First-principles data

[r2SCAN meta-GGA] interstitial O in amorphous Ga-Zn oxide (Ga:Zn = 1:2), Fermi level at the conduction band minimum, against ½O2 (remark: a learned potential made the glass; not checked against measurements, and a related check on crystals missed): standard deviation over sites of the formation energy (charge 0) = 0.26 eV, standard deviation over sites of the formation energy (charge -2) = 0.25 eV